DFT-PBEsol gives Ga2AlInS6 (0 1 0) [Cm, monoclinic] (thickness t = 3.7 Å) an ionization potential (IP) of 5.7 eV. DFT-PBEsol predicts that BeLiAs (1 0 0) [P4/nmm, tetragonal] (thickness t = 11.3 Å) has an ionization potential (IP) of 4.2 eV. DFT-PBEsol predicts that a film, in (110) orientation, of indium arsenide (InAs) (approximately 9 Å thick) has an ionization potential (IP) of 4.9 eV. DFT (r2SCAN) gives AgAsO2 (0 0 1) [C2, monoclinic] (thickness t = 18.9 Å) an ionization potential (IP) of 5.3 eV. HSE06@PBE predicts that a 2D slab of ZrHf3SSe7 [Cm, monoclinic] (2-layer) has an ionization potential (IP) of 6.0 eV. HSE06@PBE predicts that ordered Sn0.5Si0.5O2 (0 1 0) [Cmmm, orthorhombic] (thickness t = 9.7 Å) has an ionization potential (IP) of 8.3 eV. HSE03 gives Zn2HgCd2S5 (11-20) [R3m, rhombohedral] (thickness t = 4.0 Å) an ionization potential (IP) of 6.4 eV. DFT (LDA) gives a 2D slab of lead tetrafluoride (PbF4) [I4/mmm, tetragonal] (3-layer) an ionization potential (IP) of 10.8 eV. DFT-PBE gives a (0001) slab of scandium oxide (Sc2O3) [P-3m1, trigonal] (thickness t = 11.1 Å) an ionization potential (IP) of 7.1 eV. DFT-PBEsol predicts that ordered Zr0.5Ti0.5O2 (1 0 0) [I-4m2, tetragonal] (thickness t = 3.9 Å) has an ionization potential (IP) of 7.2 eV. HSEsol gives a 2D slab of WSSe (remark: doubtful) an ionization potential (IP) of 6.2 eV. HSE06@PBE predicts that Cd3SSeTe (0 1 0) [Cm, monoclinic] (thickness t = 6.5 Å) has an ionization potential (IP) of 6.1 eV. PW91 predicts that TaLi2SbO6 (11-20) [R-3, rhombohedral] (thickness t = 7.8 Å) has an ionization potential (IP) of 7.2 eV. DFT-PBE gives orthorhombic Ca3NAs (0 0 1) (thickness t = 13.3 Å) an ionization potential (IP) of 1.2 eV. DFT (LDA) gives the (0001) surface of GaAlO3 [R-3] (17.7 Å film) an ionization potential (IP) of 7.0 eV. DFT-PBE gives the (001) surface of NaBiO2 [C2/c] (7.2 Å film) an ionization potential (IP) of 4.4 eV. TPSS gives the (10-10) surface of CsCdBr3 [P63/mmc] (20.5 Å film) an ionization potential (IP) of 5.9 eV. DFT (r2SCAN) predicts that a 2D slab of ordered Zr0.75Ti0.25S2 has an ionization potential (IP) of 6.7 eV. PW91 predicts that the (11-20) surface of Ga2AlSb3 [P3m1] (4.4 Å film) has an ionization potential (IP) of 4.8 eV. LAK gives beta-silicon nitride (0001) [P63/m, hexagonal] (thickness t = 4.4 Å) an ionization potential (IP) of 6.0 eV. r2SCAN+D3(BJ) predicts that a 2D slab of ordered AlSe0.5S0.5 [P3m1, trigonal] (2-layer) has an ionization potential (IP) of 6.1 eV. HSE06@PBE gives the (11-20) surface of ZnSiN2 [R3m] (6.1 Å film) an ionization potential (IP) of 6.6 eV. DFT-PBE gives InBP2 (11-20) [R3m, rhombohedral] (thickness t = 3.7 Å) an ionization potential (IP) of 5.4 eV. DFT-PBEsol predicts that ordered Ga0.5Al0.5As (1 0 0) [Pmn21, orthorhombic] (thickness t = 4.0 Å) has an ionization potential (IP) of 5.4 eV. PBE+D3(BJ) predicts that a 2D slab of BiSbSe3 [R3m, rhombohedral] (2-layer) (remark: doubtful) has an ionization potential (IP) of 5.4 eV. revPBE gives ordered Ga0.5Al0.5Sb (11-20) [R3m, rhombohedral] (thickness t = 6.6 Å) an ionization potential (IP) of 4.5 eV. DFT-PBEsol predicts that the (11-20) surface of InAlN2 [P3m1] (9.9 Å film) has an ionization potential (IP) of 5.3 eV. DFT (LDA) gives a 2D slab of BiSb3Te6 [Pm, monoclinic] (layer count 1) an ionization potential (IP) of 5.3 eV. RPBE predicts that the (110) surface of HfNiSi [F-43m] (8.1 Å film) has an ionization potential (IP) of 3.8 eV. DFT-PBEsol predicts that the (11-20) surface of SnSiGe2 [R3m] (4.1 Å film, hydrogen-capped) has an ionization potential (IP) of 5.0 eV. Experimentally, HgTe (F-43m) has an ionisation energy of 5.5 eV (photoelectric threshold). DFT-PBE predicts that a (1 1 0) slab of mercury telluride (HgTe) [F-43m, cubic] (thickness t = 11.5 Å) has an ionization potential (IP) of 4.7 eV. SCAN predicts that a sheet of Al2Ga2TeSeS2 (remark: doubtful) has an ionization potential (IP) of 5.7 eV.